BiSbSeTe2 in Cm, (010) surface, 4.2 Å film by PBE+D3 => IP 4.50 eV
ScFeCl6 in R3, sheet, 1 layer by HSEsol => IP 8.83 eV
orthorhombic gallium aluminum arsenide (GaAlAs₂) in No. 31, (100) surface, 6.0 Å thick film by r²SCAN => IP 5.47 eV
Hf2ZrSe2S4, sheet by HSE06@PBE => IP 6.35 eV
ferroelectric TaLiO₃ in No. 161, (11-20) surface, 10.3 Å thick film by GGA-PBE => IP 6.80 eV
CuPt-ordered GaInSb₂, (11-20) surface, 8.9 Å thick film by GGA-PBEsol => IP 4.49 eV
Cu3In2AlO6, (100) film, about 14 Å thick (on the ordered crystal's own axes) by HSE => IP 6.53 eV
Cd2PI in P3m1, (11-20) surface, 4.3 Å film by GGA-PBE => IP 5.55 eV
Ga₆Se₃Te₂S, Te_{Se} (q = 0) defect (site 1 of 2) in a sheet, 36 atoms per supercell by GGA-PBEsol (remark: doubtful) => IP 5.77 eV
InGaN2 in Pmn21, (100) surface, 10.0 Å film by HSE06@PBE => IP 6.22 eV
1T-SnSe₂, freestanding sheet, number of layers: 1 by PBEsol+D3 => IP 6.11 eV
GeSb₂Se₂Te₂, freestanding sheet by DFT-LDA (remark: doubtful) => IP 6.03 eV
trigonal In₂AsP in No. 156, (11-20) surface, 6.3 Å thick film by GGA-PBEsol => IP 5.37 eV
β-Si₃N₄ in No. 176, (0001) surface, 4.4 Å thick film by r²SCAN => IP 6.03 eV
rhombohedral thallium oxide (Tl₂O) in No. 166, freestanding sheet, N = 4 layers by PBE+D3(BJ) => IP 4.59 eV
yttrium oxide (Y₂O₃), thin film exposing the (0001) face, thickness ~10 Å, Al replacing the outermost Y atoms by WC => IP 6.41 eV
monoclinic zirconium tin sulfide (ZrSnS₄) in No. 10, freestanding sheet, number of layers: 1 by r²SCAN => IP 6.88 eV
trigonal indium aluminum arsenide (InAlAs₂) in No. 156, (11-20) surface, 6.2 Å thick film by r²SCAN => IP 5.54 eV
monoclinic SnGeBi₄Te₈ in No. 12, freestanding sheet, N = 2 layers by DFT-LDA => IP 5.13 eV
α-MoO3 in Pnma, sheet, 1 layer by rev-vdW-DF2 => IP 8.68 eV; vs measured: MoO3 (Pnma): ionisation energy = 9.5 eV
tetragonal tin fluoride (SnF₄) in No. 139, freestanding sheet, N = 2 layers by rev-vdW-DF2 => IP 10.89 eV
monoclinic magnesium cadmium chloride (MgCdCl₄) in No. 12, freestanding sheet, N = 2 layers by PBE+D3 => IP 7.88 eV
SnSiO4 in Cmmm, (010) surface, 12.9 Å film by GGA-PBE => IP 7.22 eV
arsenolamprite (As), freestanding sheet, N = 2 layers by DFT-LDA => IP 4.66 eV